We ran DFT-r2SCAN on interstitial B at the coherent twin boundary on (111) in Rh [#225] and found that its Bader charge of B at the lowest-energy site in the fault is 0.30 e, its d_min(B–X) at the minimum-energy site in the fault, X = any neighbouring atom is 2.011 angstrom, its boron Bader net charge away from the fault (bulk-like site) is 0.31 e, its nearest-neighbor distance of B far from the fault is 2.028 angstrom and its relaxation volume Ω_rel in the bulk-like region distant from the fault is 8.8 Å³. We ran r2SCAN on r2SCAN+rVV10 geometries on a B atom (bonded to 4 H and B; one of 2 alike) of intact adsorbed B2H6 on hydroxylated m-HfO2(-111) slab with 2.3 singly coordinated and 2.3 bridge-bonded OH groups per nm² of surface (coverage 0.76 per nm²) (remark: at best metastable, as a reacted form is lower) and found that its ground-state q_Bader(B) is 1.82 e, its QTAIM charge of B in the presence of the core hole, including the hole's charge is -0.07 e, its screening electrons gained by the adsorbate with the core hole (Bader count, which overstates charge transfer) is 0.17 and its highest minus lowest initial-state B 1s core-level shift (CLS) among like atoms is 0.33 eV. We ran DFT-r2SCAN on a vacancy–B defect pair (V_C–B_Si) in 4H-SiC (4H polytype, charge -1, on the C site with 4 Si at 1.88 to 1.90 Å and the Si site with 4 C at 1.88 to 1.89 Å, atom: B with 3 C at 1.63 to 1.64 Å, part of the defect) (remark: the vacancy's electrons may be shared out unevenly) and found that its B Bader charge q (ground state) is 1.79 e.